Calculated properties

When ScVCl2F4 [P1] (gap: own, wavelength: 589, thickness: 500) is calculated with r2SCAN+U with independent particles and r2SCAN+U's gap, where absorption reaches 1 per μm (remark: by direct transitions alone, 0.16 eV above the indirect gap), the E(α = 1 μm⁻¹) is 1.78 eV.